At the r2SCANh level, PbMg$_2$MoO$_6$ (Cmcm, orthorhombic) shows a calculated band gap of 2.8 eV.

At the HSE06 hybrid DFT level, AgTeS (Cc, monoclinic) shows a calculated band gap of 1.6 eV.

At the r2SCAN meta-GGA level, Co$_2$GeSi$_2$ (P-3m1, trigonal) shows a total magnetic moment per atom of 0.0 μB per atom.

At the r2SCAN+U level, Li3Co3Te2O12 (P-1) shows a formation energy from the elements of -1.5 eV/atom.

According to r2SCAN meta-GGA, CoBe$_2$ (Cmcm, orthorhombic) has an average volume per atom of 8 Å³/atom.

According to r2SCAN meta-GGA, MgCoSi (Pnma, orthorhombic) has a bulk modulus of 128 GPa, a shear modulus G of 65 GPa and a Young's modulus of 167 GPa.

According to r2SCAN meta-GGA, ScCo$_4$Pd (F-43m, cubic) has a formation energy from the elements of -0.2 eV/atom.

According to r2SCAN meta-GGA, YNi$_4$Be$_4$ (I4/mmm, tetragonal) has a total magnetic moment per atom of 0.0 μB per atom.

According to r2SCAN+rVV10, KTcF$_4$ (P2$_1$/c, monoclinic) has a maximum altermagnetic splitting ΔE$_{max}$ of 0.16 eV, an average altermagnetic (AM) splitting of opposite-spin bands of 0.028 eV and a stabilization energy of the best altermagnetic state over the best non-altermagnetic state of 0.0 meV per magnetic atom.

At the r2SCAN+rVV10 level, SnNb$_3$S$_6$ (P6$_3$22, hexagonal) shows an average volume per atom of 21 Å³/atom.

At the r2SCAN+U level, RbCuMnF6 (C2/m) shows a volumetric mass density of 3.82 g/cm3 and a formation energy with respect to competing phases of 17 meV/atom.

According to r2SCAN+rVV10, KNaAu$_2$O$_4$ (P2/m, monoclinic) has a calculated band gap of 1.4 eV.